A two-dimensional (2D) nanosheet of tetragonal WFeO4Cl (space group P4/nmm) (1-layer) was studied in TASK (remark: not the ground state), where its magnetic moment equals 0.71 μB/atom.

A neutral chlorine monovacancy (V_Cl) (next to 1 Mn) in tetragonal MnFr2Cl4 (space group I4/mmm) (28-atom supercell, referenced to the pure elements) was studied in PBEsol (remark: doubtful), where its formation energy equals 3.94 eV.

hexagonal GaNi2Y (space group P6_3/mmc) was studied in PBEsol, where its formation energy equals -0.57 eV/atom.

Within r2SCAN+rVV10, P substituting for Te (site 1 of 2) in Ta2WSe4Te2 (space group P3m1) (1 in 8) is found to have a lattice constant a of 3.470 Å, a lattice constant c of 20.56 Å, a mean distance from the doped site to its 3 nearest neighbours of 2.380 Å and a change in volume per atom of -1.032 %.

a monoclinic Co2Ge3O8(110) slab (space group C2/m) (14.7 Å thick layer) was studied in HSE06, where its largest spin moment on one atom equals 2.663 μB.

Scandium replacing yttrium (Sc_Y) (8-fold site) in orthorhombic Y3SbO7 (space group Cmcm) (substituted fraction x = 1/12) was studied in MS-PBEl (remark: doubtful: it includes the strain energy of another functional's geometry), where its substitution energy equals 1.07 eV.

a rhombohedral ordered In0.4Ga0.6P0.2Sb0.8(11-20) slab (space group R3m) (8.7 Å thick layer) was studied in r2SCAN, where its electron affinity equals 3.86 eV.

Se substituting for Cl in Cs2TlTiCl6 (space group R-3) (1 in 18) was studied in HSE06, where its calculated gap between filled and empty levels equals 2.434 eV, its net spin moment of the cell equals 2 μB and its largest spin moment on one atom equals 0.876 μB.

Within r2SCAN+SOC, aluminum replacing magnesium (Al_Mg) (12-fold site) in monoclinic Zn4LaMg8 (space group C2/m) (substituted fraction x = 1/16) is found to have a density of states within about 0.4 eV of the Fermi level of 0.332 states/eV per atom.

Within PET-OMat-S (machine-learned potential), a neutral scandium monovacancy (V_Sc) in hexagonal Al3CoSc2 (space group P6_3/mmc) (36-atom supercell, referenced to the pure elements) is found to have a formation energy of 2.40 eV.

Within HSE06, trigonal Cu2YLaSi2 (space group P-3m1) (remark: doubtful: it includes the strain energy of another functional's geometry) is found to have a formation energy of -0.72 eV/atom.

a monoclinic ordered K0.5Na0.5RuO3(001) slab (space group C2/c) (13.7 Å thick layer) was studied in r2SCAN (remark: not the ground state; doubtful), where its electron affinity equals 4.03 eV.

Within vdW-DF3-opt2, a two-dimensional (2D) nanosheet of monoclinic Nb7S12 (space group C2/m) (2-layer-thick film) is found to have a work function of 6.20 eV.

A neutral vanadium antisite on the titanium site in rhombohedral VTiHf3N5 (space group R3m) (40-atom simulation cell) was studied in PBEsol, where its spin polarisation near the Fermi level equals 0.45 %, its net spin moment of the cell equals 0.703 μB and its largest spin moment on one atom equals 0.558 μB.

A neutral tungsten antisite on the cobalt site (W_Co) in orthorhombic CoRu5MoW (space group Amm2) (32-atom simulation cell) was studied in r2SCAN+rVV10, where its density of states within about 0.4 eV of the Fermi level equals 0.861 states/eV per atom.

Within PBEsol, a trigonal IrLa2(10-10) slab (space group P-3m1) (7.3 Å thick layer) is found to have a density of states within about 0.2 eV of the Fermi level of 1.449 states/eV per atom.